Calculated properties

r²SCAN ΔSCF on HSE06 geometries predicts that a Hf atom (bonded to 5 O at 2.09 to 2.49 Å and 2 N at 2.18 to 2.19 Å; 0.1 Å into the amorphous SiO2 from the SiO2/HfO2 interface nearest the channel's upper face) in a stack of HfO2/nitrided SiO2/Si(001) (remark: atoms' shifts narrowly missed their lab check; one small model of the interface; a final state kept from drawing electrons into an empty level; the frozen core made Hf's shifts 21% too large in test molecules; includes this model's interface dipole) has a ΔBE(Hf 4f) vs. the amorphous HfO2 interior mean of 0.38 eV.